## Pt2CoNiAl6 (space group Pm)
PET-OMat-S (machine-learned potential) results
heat of formation: -0.75 eV/atom

## tetragonal Al5CoTa (space group P4/mmm)
HSE06 results
density of states within about 0.4 eV of the Fermi energy: 0.361 states/eV per atom

## tetragonal Ag2MgGeO4(100) slab (space group I-4), film thickness 7.5 Å
HSE06 results
EA: 4.91 eV

## tetragonal RhMnCaP2 (space group I-4m2)
r²SCAN results
density of states within about 0.4 eV of the Fermi energy: 0.438 states/eV per atom

## tetragonal InCu2O4 (space group I41/a), neutral antisite copper on the indium sublattice, 28-site supercell
r²SCAN results
density of states within about 0.4 eV of the Fermi energy: 0.276 states/eV per atom
spin polarization near EF: -0.25 %
net magnetic moment of the simulation cell (spin only): 1.898 μB
largest single-site spin moment (m_max): 0.636 μB

## monoclinic Tc2P3(100) slab (space group C2/m), film thickness 10.2 Å
r2SCAN+SOC results
density of states within about 0.2 eV of the Fermi energy: 0.502 states/eV per atom

## tetragonal SnAu2Er (space group I4/mmm)
PET-OMat-S (machine-learned potential) results
volume per atom: 21.5 Å³ per atom

## triclinic HgZnGe2P3As (space group P1)
PBEsol results
volume per atom: 21.6 Å³ per atom

## orthorhombic SrBaGe3 (space group Cmcm)
rev-vdW-DF2 results
density of states within about 0.2 eV of the Fermi energy: 0.510 states/eV per atom

## orthorhombic Ni3Pt3Fe2 (space group F222), neutral vacant platinum site (next to 4 Fe, 6 Ni and 2 Pt), 32-site supercell
r²SCAN results
density of states within about 0.4 eV of the Fermi energy: 0.573 states/eV per atom
spin polarization near EF: -47.97 %
net magnetic moment of the simulation cell (spin only): 40.49 μB
largest single-site spin moment (m_max): 3.438 μB

## Au2Ni, (001)-oriented film, ~13 Å thick
LDA results
net magnetic moment μ: 0.08 μ_B/atom

## La2AgCu (space group P4/mmm), (110) surface, 7.9 Å film
PET-OMAD-S (machine-learned potential) results
surface energy γ: 0.75 J/m^2